Crystal	System	Theory	Remark	Result
Ge (Fd-3m) with P on 0.781% of the Ge sites (3.4×10²⁰ cm⁻³)	periodic array of neutral dopants, at the undoped r2SCAN lattice, no spin-orbit coupling, conduction band edge taken at L	LAK on r²SCAN geometries	not checked against measurements	no. of mobile electrons per dopant atom 1
dissociation step *CCHCHCCHCO → *CHCCHCHC + *CO on the (111) facet of Ir	-	optB88-vdW//rev-vdW-DF2	not checked against measurements	ΔEr (each adsorbed species calculated separately) -1.05 eV